Formula, Space group, Theory, Remark, Result, expt.
BaSrZnN2, I4mm, PET-OMat-S (machine-learned potential), -, shear modulus (VRH average) 29.62 GPa; E_VRH 75.76 GPa; C11 95.12 GPa; C12 29.91 GPa; C13 32.33 GPa; C33 143.1 GPa, -
MoWIrNi, Fmmm, MACE-MPA-0 (machine-learned potential), -, shear modulus (VRH average) 121.2 GPa; E_VRH 319.7 GPa; highest phonon frequency at q = 0 for the cell used in the calculation 195.4 cm⁻¹; enthalpy of mixing ΔH_mix from the Pmmm end members Mo2IrNi and W2IrNi 1.172 meV/atom; Poisson's ratio (Hill) 0.318; polycrystalline longitudinal elastic wave velocity vl 5.404 km s⁻¹, -
YCuInGa4, P4/mmm, SevenNet-0 (machine-learned potential), -, shear modulus (VRH average) 11.23 GPa; E_VRH 31.68 GPa; C11 69.29 GPa; C12 51.45 GPa; C13 48.25 GPa; C33 100.6 GPa, -
In3AlP2Sb2, "Pmm2, no. 25", PBEsol, -, shear modulus (VRH average) 26.40 GPa; E_VRH 68.39 GPa; Poisson's ratio (Hill) 0.295; empirical Vickers hardness estimate 3.986 GPa; polycrystalline longitudinal elastic wave velocity vl 4.278 km s⁻¹; vt (polycrystal) 2.305 km s⁻¹, -
Cs2LaBiSe4, P2/m, PET-OMat-S (machine-learned potential), -, shear modulus (VRH average) 17.58 GPa; E_VRH 44.24 GPa; Poisson's ratio (Hill) 0.258; polycrystalline longitudinal elastic wave velocity vl 3.170 km s⁻¹; vt (polycrystal) 1.810 km s⁻¹; Debye temperature from elastic constants 181.4 K, -
Pb2CdS3, "Immm, no. 71", MACE-MPA-0 (machine-learned potential), -, shear modulus (VRH average) 16.29 GPa; E_VRH 44.28 GPa; Poisson's ratio (Hill) 0.359; polycrystalline longitudinal elastic wave velocity vl 3.275 km s⁻¹; vt (polycrystal) 1.536 km s⁻¹; Debye temperature from elastic constants 176.1 K, -
Hf3Sc2Zn, "P4/mmm, no. 123", PET-OMat-S (machine-learned potential), -, shear modulus (VRH average) 37.23 GPa; E_VRH 96.87 GPa; C11 126.1 GPa; C12 52.66 GPa; C13 64.22 GPa; C33 114.8 GPa, -
RbTaSI2Cl2, "C2, no. 5", PET-OMAD-S (machine-learned potential), -, shear modulus (VRH average) 5.39 GPa; E_VRH 13.19 GPa; highest phonon frequency at q = 0 for the cell used in the calculation 438.8 cm⁻¹; Poisson's ratio (Hill) 0.223; polycrystalline longitudinal elastic wave velocity vl 1.863 km s⁻¹; vt (polycrystal) 1.112 km s⁻¹, -
MnIrO3, R-3, MACE-MPA-0 (machine-learned potential), not the ground state, shear modulus (VRH average) 36.57 GPa; E_VRH 100.9 GPa; Poisson's ratio (Hill) 0.379; polycrystalline longitudinal elastic wave velocity vl 4.750 km s⁻¹; vt (polycrystal) 2.095 km s⁻¹; Debye temperature from elastic constants 309.6 K, -
HgZnSe2, "I-42d, no. 122", PBEsol, -, shear modulus (VRH average) 20.51 GPa; E_VRH 55.03 GPa; C11 74.63 GPa; C12 50.13 GPa; C13 49.49 GPa; C33 72.19 GPa, -
Zr2Ta2CoIrSi4, C222, r²SCAN, doubtful, shear modulus (VRH average) 47.13 GPa; E_VRH 129.8 GPa; highest phonon frequency at q = 0 for the cell used in the calculation 522.3 cm⁻¹; Poisson's ratio (Hill) 0.377; polycrystalline longitudinal elastic wave velocity vl 5.062 km s⁻¹; vt (polycrystal) 2.251 km s⁻¹, -
KRb3Pd2O4, "Cm, no. 8", SevenNet-l3i5+D3(BJ) (machine-learned potential), -, shear modulus (VRH average) 21.65 GPa; E_VRH 57.33 GPa; highest phonon frequency at q = 0 for the cell used in the calculation 481.9 cm⁻¹; enthalpy of mixing ΔH_mix from the Immm end members Rb2PdO2 and K2PdO2 4.664 meV/atom; Poisson's ratio (Hill) 0.324; polycrystalline longitudinal elastic wave velocity vl 3.949 km s⁻¹, -
Mg2GeO4, Imma, rigid-ion Morse (force field), -, shear modulus (VRH average) 70.61 GPa; E_VRH 184.9 GPa; Poisson's ratio (Hill) 0.309; polycrystalline longitudinal elastic wave velocity vl 7.824 km s⁻¹; vt (polycrystal) 4.110 km s⁻¹; Debye temperature from elastic constants 624.7 K, "Mg2GeO4 (olivine structure, Pnma): longitudinal speed of sound = 7.4 km/s (polycrystal, bulk density 3.97 g/cm3), transverse speed of sound = 4.16 km/s (polycrystal, bulk density 4.038 g/cm3); Mg2GeO4 (spinel, Fd-3m): shear modulus = 110 GPa (single crystal, 298 K)"
Ir2AsPO8, Imm2, MACE-MPA-0 (machine-learned potential), -, shear modulus (VRH average) 49.06 GPa; E_VRH 133.9 GPa; highest phonon frequency at q = 0 for the cell used in the calculation 761.8 cm⁻¹; Poisson's ratio (Hill) 0.365; polycrystalline longitudinal elastic wave velocity vl 5.282 km s⁻¹; vt (polycrystal) 2.435 km s⁻¹, -
Cd2HgSeTe2, "Cm, no. 8", Stillinger-Weber (force field), -, shear modulus (VRH average) 20.36 GPa; E_VRH 53.18 GPa; Poisson's ratio (Hill) 0.306; polycrystalline longitudinal elastic wave velocity vl 3.316 km s⁻¹; vt (polycrystal) 1.753 km s⁻¹; Debye temperature from elastic constants 184.3 K, -
B2NP, "R3m, no. 160", SevenNet-l3i5 (machine-learned potential), doubtful: it relaxed to a cell whose proportions differ from the given one's by over 8%, shear modulus (VRH average) 147.9 GPa; E_VRH 375.9 GPa; C11 405.0 GPa; C12 147.5 GPa; C13 169.8 GPa; C33 784.1 GPa, -
AuAsS2, "Pm, no. 6", SevenNet-l3i5+D3(BJ) (machine-learned potential), doubtful: it relaxed to a cell whose proportions differ from the given one's by over 8%, shear modulus (VRH average) 12.14 GPa; E_VRH 30.98 GPa; Poisson's ratio (Hill) 0.276, -
V6RhPd, "Pm-3, no. 200", SevenNet-0 (machine-learned potential), -, shear modulus (VRH average) 40.70 GPa; E_VRH 114.9 GPa; C11 258.5 GPa; C12 195.6 GPa; C44 48.39 GPa; Poisson's ratio (Hill) 0.412, -
SrBe2As2, "I4/mmm, no. 139", PBEsol, -, shear modulus (VRH average) 33.16 GPa; E_VRH 85.27 GPa; C11 162.3 GPa; C12 10.95 GPa; C13 33.90 GPa, -
W3Mo6Mn2Cr, "Imm2, no. 44", MACE-MPA-0 (machine-learned potential), -, shear modulus (VRH average) 111.4 GPa; E_VRH 294.7 GPa; highest phonon frequency at q = 0 for the cell used in the calculation 263.5 cm⁻¹; enthalpy of mixing ΔH_mix from the F-43m end members WMo2Cr and WMo2Mn -5.472 meV/atom; Poisson's ratio (Hill) 0.322; polycrystalline longitudinal elastic wave velocity vl 5.949 km s⁻¹, -
Cd2AsAt, "I-42d, no. 122", PET-MAD-S 1.6+D3(BJ) (machine-learned potential), -, shear modulus (VRH average) 7.40 GPa; E_VRH 20.63 GPa; C11 36.27 GPa; C12 29.51 GPa; C13 29.94 GPa; C33 45.39 GPa, -
Sn3Pb2Si3, "P3m1, no. 156", PET-OMat-S (machine-learned potential), -, shear modulus (VRH average) 24.19 GPa; E_VRH 60.83 GPa; C11 76.16 GPa; C12 28.93 GPa; C13 19.70 GPa; C33 87.47 GPa, -
TiMo5Ir2, P-4m2, MACE-MPA-0 (machine-learned potential), -, shear modulus (VRH average) 66.50 GPa; E_VRH 182.4 GPa; C11 386.7 GPa; C12 145.7 GPa; C13 189.1 GPa; C33 314.3 GPa, -
TaPt2, Immm, PET-OMAD-S (machine-learned potential), -, shear modulus (VRH average) 96.93 GPa; E_VRH 257.9 GPa; Poisson's ratio (Hill) 0.330; polycrystalline longitudinal elastic wave velocity vl 4.341 km s⁻¹; vt (polycrystal) 2.186 km s⁻¹; Debye temperature from elastic constants 292.1 K, -
K2Mg2PSb, "P4mm, no. 99", PET-MAD-S 1.6 (machine-learned potential), -, shear modulus (VRH average) 20.12 GPa; E_VRH 48.60 GPa; C11 69.00 GPa; C12 5.24 GPa; C13 14.96 GPa; C33 43.46 GPa, -
Lu3TlC, "Pm-3m, no. 221", PET-OMAD-S (machine-learned potential), -, shear modulus (VRH average) 65.30 GPa; E_VRH 156.7 GPa; C11 189.6 GPa; C12 35.80 GPa; C44 58.53 GPa; Poisson's ratio (Hill) 0.200, -
Cu2GaBSe4, I-4, PET-OMAD-S (machine-learned potential), -, shear modulus (VRH average) 35.71 GPa; E_VRH 93.20 GPa; highest phonon frequency at q = 0 for the cell used in the calculation 537.7 cm⁻¹; enthalpy of mixing ΔH_mix from the I-42d end members CuGaSe2 and CuBSe2 9.923 meV/atom; Poisson's ratio (Hill) 0.305; polycrystalline longitudinal elastic wave velocity vl 4.709 km s⁻¹, -
Si2SSe3, "C2, no. 5", PET-OMat-S (machine-learned potential), -, shear modulus (VRH average) 13.37 GPa; E_VRH 32.64 GPa; Poisson's ratio (Hill) 0.221; polycrystalline longitudinal elastic wave velocity vl 3.328 km s⁻¹; vt (polycrystal) 1.993 km s⁻¹; Debye temperature from elastic constants 219.6 K, -
Cd3Zn3S2Te4, P3m1, Stillinger-Weber (force field), -, shear modulus (VRH average) 23.99 GPa; E_VRH 62.83 GPa; C11 85.11 GPa; C12 39.93 GPa; C13 36.90 GPa; C33 96.85 GPa, -
Ca5MgSe6, Cm, MACE-MPA-0 (machine-learned potential), -, shear modulus (VRH average) 5.76 GPa; E_VRH 16.29 GPa; highest phonon frequency at q = 0 for the cell used in the calculation 230.6 cm⁻¹; enthalpy of mixing ΔH_mix from the F-43m end members MgSe and CaSe 13.74 meV/atom; Poisson's ratio (Hill) 0.413; polycrystalline longitudinal elastic wave velocity vl 3.738 km s⁻¹, -
Si4GeSn3, "Cmm2, no. 35", PET-MAD-S 1.6 (machine-learned potential), -, shear modulus (VRH average) 34.90 GPa; E_VRH 88.27 GPa; Poisson's ratio (Hill) 0.264; empirical Vickers hardness estimate 5.271 GPa; polycrystalline longitudinal elastic wave velocity vl 4.981 km s⁻¹; vt (polycrystal) 2.819 km s⁻¹, -
Cu2CdSiS2Te2, Fmm2, PET-OMAD-S (machine-learned potential), -, shear modulus (VRH average) 24.70 GPa; E_VRH 65.60 GPa; Poisson's ratio (Hill) 0.328; polycrystalline longitudinal elastic wave velocity vl 4.242 km s⁻¹; vt (polycrystal) 2.146 km s⁻¹; Debye temperature from elastic constants 252.9 K, -